First-principles data

AsP₅Ru₆Ti₆ (P6̄2m, no. 189), spin-orbit: if heavy / r2SCAN meta-GGA / α²F-weighted log-average phonon energy from r2SCAN, including any correction for SOC: 15.9 meV / clean-limit λL (r2SCAN, SOC-corrected where applicable): 150 nm / ξ0 (clean limit, r2SCAN + any SOC correction): 2 nm / relative spread of the superconducting gap over the Fermi surface (r2SCAN, with any SOC correction): 23 % / λ⟨ω²⟩ (r2SCAN, with any SOC correction): 839 meV²
B₂Mg₂O (R3̄m, no. 166), spin-orbit: if heavy / r2SCAN meta-GGA / α²F-weighted log-average phonon energy from r2SCAN, including any correction for SOC: 59.7 meV / clean-limit λL (r2SCAN, SOC-corrected where applicable): 70 nm / ξ0 (clean limit, r2SCAN + any SOC correction): 38 nm / relative spread of the superconducting gap over the Fermi surface (r2SCAN, with any SOC correction): 171 % / λ⟨ω²⟩ (r2SCAN, with any SOC correction): 2938 meV²
Ti9N8 (P-31m), spin-orbit: if heavy / r2SCAN meta-GGA / α²F-weighted log-average phonon energy from r2SCAN, including any correction for SOC: 38.3 meV / clean-limit λL (r2SCAN, SOC-corrected where applicable): 68 nm / ξ0 (clean limit, r2SCAN + any SOC correction): 82 nm / relative spread of the superconducting gap over the Fermi surface (r2SCAN, with any SOC correction): 37 % / λ⟨ω²⟩ (r2SCAN, with any SOC correction): 1123 meV²
C₆CaY₃ (R3c, no. 161), spin-orbit: if heavy / r2SCAN meta-GGA / α²F-weighted log-average phonon energy from r2SCAN, including any correction for SOC: 17.7 meV / clean-limit λL (r2SCAN, SOC-corrected where applicable): 195 nm / ξ0 (clean limit, r2SCAN + any SOC correction): 3 nm / relative spread of the superconducting gap over the Fermi surface (r2SCAN, with any SOC correction): 19 % / λ⟨ω²⟩ (r2SCAN, with any SOC correction): 1423 meV²